4H-silicon carbide, Sb-for-Si substitution, 4H, hexagonal Si site, charge state +1; DFT-r2SCAN; minimum principal value of the onsite force-constant tensor Φii of the antimony atom: 29.2 eV/Å²; intermediate principal on-site spring constant k_mid of antimony: 30.1 eV/Å²; on-site force constant of Sb along the stiffest direction: 30.1 eV/Å²